First-principles data

Within LAK on r2SCAN geometries, a Zn atom (bonded to 4 O; 3.54 Å from the defect) at an O vacancy holding two H (charge 0; as two H on metals; the missing O was bonded to 1 Ga and 3 Zn; nearest metals Ga at 1.9 Å, Zn at 2.0 Å, Zn at 2.0 Å, Zn at 2.3 Å and Ga at 3.4 Å) in amorphous mixed oxide of indium, gallium and zinc in the atomic proportions 1:3:6 (remark: such values missed their lab check; a learned potential made the glass) is found to have a ⁶⁷Zn NMR quadrupolar coupling parameter C_Q of 19.6 MHz.
A Zn atom (bonded to 4 O at 1.87 to 2.13 Å) in amorphous InGaZnO4 (defect-free, quenched sample 8) was studied in DFT-r2SCAN (remark: such values missed their lab check; a learned potential made the glass), where its ⁶⁷Zn NMR quadrupolar coupling parameter C_Q equals 29.1 MHz and its asymmetry parameter η of the electric field gradient tensor equals 0.77.